Calculated properties

bare Pnma-NiSi(010) (shortest cell edge along b), surface Ni atom (bonded to H and 4 Si, and to Si of the adsorbate; 0.2 Å above the adsorbate-free surface's top heavy atom) beside intact adsorbed SiH3(NEt2), adsorbate coverage of 0.89 per nm² by PBEsol ΔSCF on r2SCAN+rVV10 geometries (remark: its lab check passed, but had no case like this; the thin slab distorts; the surface is metastable, as it has a lower form) → Ni 2p3/2 BE shift from the substrate signal 0.01 eV